Simulation summary

Task: estimate the HSE06 result for Co_Pt (site 3 of 3) in PtS [P4_2/m] (with 12.5% cobalt).
Answer: computed widest band gap in the vicinity of the Fermi level 1.069 eV, computed HOMO-LUMO energy gap ΔEHL 1.069 eV, total magnetic moment per cell 1 μB and maximum atom-resolved spin moment 1.106 μB
In experiments on undoped PtS (tetragonal, B17, P42/mmc), the optical gap is 0.8 eV (polycrystal).

Q: What does HSE06 give for Ir_Co (site 1 of 2) in YCo3O6 [C2/m] (sublattice concentration 1/9)?
A: The computed widest band gap in the vicinity of the Fermi level is 2.939 eV and the computed HOMO-LUMO energy gap ΔEHL is 2.939 eV.